Computed values

PET-OMat-S (machine-learned potential) predicts that ordered PdPtGe₀.₅Si₁.₅ (Pm) (remark: without LO-TO splitting) has a highest Γ-point phonon frequency of 384 cm-1.

GGA-PBE gives L10 PtPd (P4/mmm) (+1.5% (001) biaxial strain) (remark: without LO-TO splitting) a highest Γ-point phonon frequency of 199 cm-1.

GGA-PBE predicts that ordered Hf₀.₅Zr₀.₅O₂ (P4̄m2) (remark: without LO-TO splitting) has a highest Γ-point phonon frequency of 637 cm-1.

MACE-MPA-0 (machine-learned potential) predicts that ordered SnS₀.₅Se₀.₅ (Pmmn) (remark: without LO-TO splitting) has a highest Γ-point phonon frequency of 184 cm-1.

GGA-PBE gives In₂GaSbAs₂ (P3m1) (remark: without LO-TO splitting) a highest Γ-point phonon frequency of 232 cm-1.

PET-OMAD-S (machine-learned potential) gives TaNbO₅ (Pm) (+2.4% biaxial strain in (001), no Poisson relaxation) (remark: without LO-TO splitting) a highest Γ-point phonon frequency of 754 cm-1.

MACE-MPA-0 (machine-learned potential) gives Ba₂ZrNbO₆ (Fm3̄m) (remark: without LO-TO splitting) a highest Γ-point phonon frequency of 642 cm-1.

GGA-PBE gives B2 RuAl (Pm3̄m) (+2.4% biaxial strain in (001), no Poisson relaxation) (remark: without LO-TO splitting) a highest Γ-point phonon frequency of 283 cm-1.

MACE-MPA-0 (machine-learned potential) predicts that ordered CuIn₀.₅Al₀.₅S₂ (P3̄m1) (remark: without LO-TO splitting) has a highest Γ-point phonon frequency of 462 cm-1.

PET-OMAD-S (machine-learned potential) gives Si₈C₇Ge (Pm) (remark: without LO-TO splitting) a highest Γ-point phonon frequency of 857 cm-1.

GGA-PBEsol predicts that ThPt₂Si₂ (I4/mmm) (-2.4% (100) biaxial strain) (remark: without LO-TO splitting) has a highest Γ-point phonon frequency of 466 cm-1.

PET-OMat-S (machine-learned potential) gives PdAl2Si2 (P-3m1) (remark: without LO-TO splitting) a highest Γ-point phonon frequency of 424 cm-1.

GGA-PBEsol gives ordered ScGa₀.₅Al₀.₅O₃ (R3) (remark: without LO-TO splitting) a highest Γ-point phonon frequency of 665 cm-1.

MACE-MPA-0+D3(BJ) (machine-learned potential) predicts that B₃P₂As (I4̄m2) (-0.5% strain applied along the [100] axis) (remark: without LO-TO splitting) has a highest Γ-point phonon frequency of 602 cm-1.

r²SCAN predicts that InBSbAs (R3m) (remark: without LO-TO splitting) has a highest Γ-point phonon frequency of 699 cm-1.

PBEsol+D3 predicts that PbCl2-type BaBr₂ (remark: without LO-TO splitting) has a highest Γ-point phonon frequency of 141 cm-1.